Simulation summary

Within r2SCAN meta-GGA, AgIn(HPO₄)₂ (P2₁/c, no. 14) is found to have a nearest neighbours (H–O) of 0.99 Å, a nearest neighbours (P–O) of 1.51 Å, a nearest neighbours (In–O) of 2.10 Å and a nearest neighbours (Ag–O) of 2.34 Å.
Within r2SCAN+rVV10, Rb₂KCdBr₅ (I4/mcm, no. 140) is found to have a quadrupole coupling size (K) of 0.350 MHz, a highest NQR line (K) of 0.175 MHz, a field gradient Vzz (Cd) of -2.53 ×10²¹ V/m² and a field gradient's asymmetry (Cd) of 0.00.